Simulation summary

formula & space group & case & theory & result \\
\hline
(121) intermetallic Zr$_{2}$Ni$_{2}$Cu surface & Immm & spin-unpolarized & r2SCAN & vacuum work function 4.11 eV \\
copper beryllium gallium selenide (CuBeGaSe$_{3}$) & I$\bar{4}$2d & - & r²SCAN+rVV10 & enthalpy of formation -0.66 eV/atom \\
barium manganese oxide (Ba$_{8}$Mn$_{8}$O$_{21}$) & Pm & gap: HSE06, wavelength: 589, thickness: 500 & r²SCAN+U with independent particles and HSE06's gap, at long wavelengths & static refractive index in the independent-particle approximation 2.21; Δn(ω→0) in the IPA 0.079 \\
Mo$_{3}$Al$_{2}$GeSi$_{3}$ & C2 & - & r²SCAN+rVV10 & atomic volume 14.1 Å3/atom \\
scandium niobium carbide (ScNb$_{2}$C$_{3}$) & Pnma & - & r2SCAN & atomic volume 11.5 Å3/atom \\
Y$_{5}$Se$_{4}$S & R$\bar{3}$m & - & r²SCAN+rVV10 & enthalpy of formation -2.09 eV/atom \\
CaLaMnTaO$_{6}$ & Pc & - & r²SCAN+U & bulk elastic modulus 152 GPa \\
Zr2TlC & P63/mmc & - & r2SCAN & e-ph-limited resistivity at 300 K, minimised over current direction 10.67 micro-ohm cm \\
BaCa2P2 & P-3m1 & - & r²SCAN+rVV10 & crystallographic density D$_{x}$ 3.04 g/cm^3; decomposition energy (negative if stable) -37 meV per atom; atomization energy per atom 4.11 eV/atom \\
CuZn2GaTe4 & I-42m & - & AMSET without the carriers' screening of phonons (r²SCAN's bands fitted to HSE06's, with spin-orbit coupling) & hole mobility at 600 K (AMSET) 59 cm2/V·s; AMSET-calculated p-type power factor maximized over carrier concentration at 600 K 19.5 μW/(cm K²); Seebeck coefficient calculated with AMSET at 600 K and a hole concentration of 10¹⁹ cm⁻³ 355 μV/K; peak p-type ZT at 600 K with an assumed lattice thermal conductivity 0.72; hole drift mobility along the second-best axis at T = 600 K from AMSET 58 cm2/V·s; intrinsic hole–polar-phonon scattering rate at 600 K 57.5 per ps \\
Cs$_{2}$PSe$_{5}$ & P$\bar{1}$ & - & HSE06 & theoretical minimum direct energy gap 2.46 eV \\
iron gallium boride (Fe$_{6}$Ga$_{2}$B) & P4/mmm & - & r2SCAN & theoretical band gap E$_{g}$ 0.00 eV \\